First-principles data

Ni8In4TaTe8 (P63/mmc), (10-11) surface, no spin
functional: r2SCAN+rVV10
surface formation energy: 1.0 J m-2

Zr4O5N2 (Amm2, No. 38), (102) slab
functional: r2SCAN meta-GGA
surface formation energy: 1.1 J m-2

Fe2Gd2I (P6_3/mmc, No. 194)
functional: r2SCAN meta-GGA
volume per atom: 25 Å³ per atom

IrCo3 (P6_3/mmc, No. 194), (20-21) slab
functional: r2SCAN meta-GGA
surface formation energy: 2.5 J m-2

Ir5FeLa4 (C2/m, No. 12)
functional: r2SCAN meta-GGA
volume per atom: 22 Å³ per atom

Ga2CuLi4SbS8 (P-42m, No. 111), (101) slab
functional: r2SCAN+rVV10
surface formation energy: 0.7 J m-2

Hf9Be8Te8 (P-3m1, No. 164)
functional: r2SCAN+rVV10
ρ: 8.67 g/cm3
E_hull (compound itself excluded from the hull): 110 meV per atom
atomisation energy per atom: 4.99 eV atom⁻¹
Fermi-level density of states: 0.53 per eV per atom

AlCe2N3 (C2/c, No. 15)
functional: r2SCAN meta-GGA
computed band gap Eg: 0.0 eV